DFT results

The reaction Si-N + H2S → Si-SH + H-N of one molecule with one Si-N bond in a-SiCN:H with 39 at.% H (modeled as Si₃₆N₂₂C₂₈H₅₄) (single reaction site chosen for low E_product, 1.79 Å bond, first shell of attacked Si: 4 N, of leaving N: 3 Si, θ at N = 112° and 127° relative to the bond) was studied in transition-state theory on r2SCAN+rVV10 (remark: not checked against measurements; the glass is a bond-switching model; no tunnelling or back reaction), where its base-10 logarithm of the ZPE-inclusive rate prefactor in s⁻¹ at 900 °C equals 11.1.
The reaction Si-CH3 + H2O → Si-OH + CH4 of one molecule with one Si-CH3 bond in porous low-k organosilicate glass (SiCOH) with two methyl groups per three Si atoms (simulated as Si₂₇C₁₈O₄₅H₅₄) (one site picked for a low-lying product, d(Si–C) = 1.84 Å, attacked Si bound to 3 O + 1 C, leaving C to 3 H + 1 Si, ∠Si–C–X = 110°, 111°, 111°) was studied in transition-state theory on r2SCAN+rVV10 (remark: not checked against measurements; the glass is a bond-switching model; no tunnelling or back reaction), where its base-10 logarithm of the ZPE-inclusive rate prefactor in s⁻¹ at 25 °C equals 13.6, its log10 of the first-order rate constant in s⁻¹ at 400 °C for a molecule adjacent to the bond equals -2.7, its log10(r/s⁻¹) for the per-bond rate r at 400 °C and an equilibrium gas pressure of 1 bar equals -8.3, its base-10 logarithm of the ZPE-inclusive rate prefactor in s⁻¹ at 400 °C equals 12.5, its log10 of the first-order rate constant in s⁻¹ at 900 °C for a molecule adjacent to the bond equals 3.4 and its log10(r/s⁻¹) for the per-bond rate r at 900 °C and an equilibrium gas pressure of 1 bar equals -2.6.